With PBEsol on HSE06 geometries, we obtain for a Se substitutional on O in monoclinic ZrO$_2$ (charge -1, spin 1/2, on the O site with 3 Zr at a mean 2.09 Å, about C1 symmetry, nucleus: Zr with 6 O at 2.14 to 2.27 Å and 1 Se at 2.49 Å, with the most spin) (remark: not checked against measurements) a ⁹¹Zr quadrupole coupling constant C$_Q$ of -24.9 MHz.